- intermetallic ScMnOs (Cmcm): r²SCAN mean atomic volume 16.2 Å^3/atom
- intermetallic Tb5Zn4Tl (P4/mmm): r²SCAN mean atomic volume 23.4 Å^3/atom
- (3 0 1) CaGeN2 surface (I-42d): r²SCAN+rVV10 (remark: may be polar) surface energy σ 1.86 J m⁻²
- wurtzite SiC, Pd_i center: the study of a defect in DD-RSH-CAM (with r²SCAN's lattice and size correction) donor level below the CBM (DD-RSH-CAM) 2.31 eV, DD-RSH-CAM acceptor ionisation energy of the defect, measured from the valence band edge 3.02 eV, DD-RSH-CAM energy separation between the deepest defect level and the nearer of the VBM and CBM 1.13 eV